DFT results

## initially adsorbate-free Ru(0001) slab with O added at an areal density of 5.3 nm⁻², recoil ejection of O from the surface, one trajectory with 5.67 eV imparted along the outward normal to the topmost atom, O, held to the surface by 3 O-Ru bonds, 0.76 nm² surface cell at 0 K
r2SCAN molecular dynamics results
magnetization integrated over the atomic spheres of the O at 6.82 fs: 0.00 μ_B
magnetization integrated over the atomic spheres of the O at 15.82 fs: 0.95 μ_B
magnetization integrated over the atomic spheres of the O at 29.09 fs: 1.24 μ_B
magnetization integrated over the atomic spheres of the O at 43.62 fs: 1.38 μ_B
magnetization integrated over the atomic spheres of the O at 64.62 fs: 1.45 μ_B

## initially adsorbate-free Al(110) slab with O added at an areal density of 2.2 nm⁻², recoil ejection of O from the surface, one trajectory with 9.691 eV imparted along the outward normal to the topmost atom, O, held to the surface by 3 O-Al bonds, 0.90 nm² surface cell at 0 K
r2SCAN molecular dynamics results
magnetization integrated over the atomic spheres of the O at 56.26 fs: 1.30 μ_B
magnetization integrated over the atomic spheres of the O at 69.23 fs: 1.32 μ_B

## amorphous Al2O3 (bare surface), recoil ejection of O from the surface, O sitting 0.71 Å below the top atom, 3-fold coordinated to substrate Al, one run after a 12.44 eV kick straight out along the normal, lateral cell area 1.11 nm², 0 K
r2SCAN molecular dynamics results
remark: a learned potential made the glass
magnetization integrated over the atomic spheres of the O at 50.77 fs: 1.41 μ_B
magnetization integrated over the atomic spheres of the O at 64.24 fs: 1.46 μ_B